formula & case & method & remark & shortest bond from adsorbate O to surface Si [Å] & O-H bond length within the adsorbate [Å] \\
\hline
OH on Mo$_{3}$Si(110) with Si termination and an O precoverage of 14.8 per nm² & slab cell with a surface area of 1.35 nm² & rev-vdW-DF2 & the surface itself rearranges; the layer rearranges into a higher form than its reference, and a lower one may exist; the layer has a lower arrangement that the search missed & 1.61 & 0.97 \\